Computed values

We ran DFT-PBEsol on Cs3RbC4O4 in Amm2 (remark: doubtful: the cell and its end members may not have kept one structure) and found that its enthalpy of mixing ΔH_mix from the I4/mmm end members CsCO and RbCO is 5.253 meV atom⁻¹.
When CsRb3C4O4 in Amm2 is calculated with DFT-HSE06 (remark: doubtful: the cell and its end members may not have kept one structure), the enthalpy of mixing ΔH_mix from the I4/mmm end members CsCO and RbCO is 6.216 meV atom⁻¹.